First-principles data

RhPt₆Sb in P4/mmm
functional: r2SCAN meta-GGA
d_NN(Pt–Pt): 2.77 Å
Rh–Pt nearest-neighbor distance: 2.77 Å
Pt–Sb nearest-neighbor distance: 2.82 Å

C₆HN₂OS₄ in Fdd2
functional: r2SCAN+rVV10
C–H nearest-neighbor distance: 1.08 Å
C–O nearest-neighbor distance: 1.25 Å
C–N nearest-neighbor distance: 1.33 Å
d_NN(C–C): 1.39 Å
N–S nearest-neighbor distance: 1.61 Å
C–S nearest-neighbor distance: 1.72 Å

CaLa₃Ir₂ in Ibam
functional: r2SCAN meta-GGA
Ca–Ir nearest-neighbor distance: 2.82 Å
La–Ir nearest-neighbor distance: 2.93 Å

Cs2PdCl6 in Fm-3m
functional: r2SCAN+rVV10
Pd–Cl nearest-neighbor distance: 2.34 Å
Cs–Cl nearest-neighbor distance: 3.58 Å

Cs₃ClF₆ in Immm
functional: r2SCAN meta-GGA
Cl–F nearest-neighbor distance: 1.81 Å
Cs–F nearest-neighbor distance: 2.83 Å

CaZr₄Pd₅ in P4/mmm
functional: r2SCAN meta-GGA
Zr–Pd nearest-neighbor distance: 2.77 Å
Ca–Pd nearest-neighbor distance: 3.26 Å

NbVAs2 in Pnma
functional: r2SCAN meta-GGA
V–As nearest-neighbor distance: 2.45 Å
Nb–As nearest-neighbor distance: 2.64 Å

V6W5Al in Cmmm
functional: r2SCAN meta-GGA
V–W nearest-neighbor distance: 2.62 Å
V–Al nearest-neighbor distance: 2.68 Å

Ru2GaGe in P4/mmm
functional: r2SCAN meta-GGA
Ru–Ga nearest-neighbor distance: 2.60 Å
Ru–Ge nearest-neighbor distance: 2.60 Å

NbSb in P2₁3
functional: r2SCAN meta-GGA
Nb–Sb nearest-neighbor distance: 2.77 Å

LiTl₂MoF₆ in Fm3̄m
functional: r2SCAN+U
Mo–F nearest-neighbor distance: 2.07 Å
Li–F nearest-neighbor distance: 2.11 Å
Tl–F nearest-neighbor distance: 2.96 Å

BaYPd₂ in P4/mmm
functional: r2SCAN meta-GGA
Y–Pd nearest-neighbor distance: 2.97 Å
Ba–Pd nearest-neighbor distance: 3.44 Å

ScAgAu3 in Cm
functional: r2SCAN meta-GGA
Sc–Au nearest-neighbor distance: 2.87 Å
Ag–Au nearest-neighbor distance: 2.88 Å

RaPtH3 in C2/c
functional: r2SCAN meta-GGA
Pt–H nearest-neighbor distance: 1.65 Å
Ra–H nearest-neighbor distance: 2.78 Å

BaGaSn in P6̄m2
functional: r2SCAN meta-GGA
Ga–Sn nearest-neighbor distance: 2.66 Å
Ba–Ga nearest-neighbor distance: 3.71 Å

K2LaP2S7 in P21/c
functional: r2SCAN+rVV10
P–S nearest-neighbor distance: 2.00 Å
La–S nearest-neighbor distance: 2.91 Å
K–S nearest-neighbor distance: 3.20 Å